formula	case	method	remark	result
SiO2 (amorphous, surface OH: 4.1 nm⁻²)	band of the O-H stretch of hydrogen-bonded OH bonded to Si (the lower in wavenumber of 2 such; one mode per cell) at the reacting site before the step O-SiHCl2* + H2O → O-SiHCl(OH)* + HCl (earlier: SiHCl3 binds at O-H and loses Cl as HCl), 1.5 nm² cell	rev-vdW-DF2	not checked against measurements; one small patch, and a learned potential made the glass	I_IR per cell (E ⊥ surface) 0.0 km/mol
H-passivated Si(100)-2×1 surface made up of H–Si–Si–H dimers	band of the C-H stretch of CH2 bonded to C and N (the lower in wavenumber of 2 such; 2 modes per cell) at the reacting site after the step Si-H* + Hf(NEtMe)4 → Si-Hf(NEtMe)3* + HNEtMe, 1.2 nm² cell	PBEsol	not checked against measurements; the product may have lower forms; rough, from few k-points	IR intensity per cell summed over both in-plane directions 91 km/mol